{"compound": "MoOBr2I2", "space_group": "C2/m, No. 12", "method": "r2SCAN+rVV10", "density of states within about 0.2 eV of the Fermi energy [states/eV per atom]": 0.272}
{"compound": "BaSrAg4Ge2Si2", "space_group": "Amm2, No. 38", "method": "PBEsol", "incompressibility [GPa]": 76}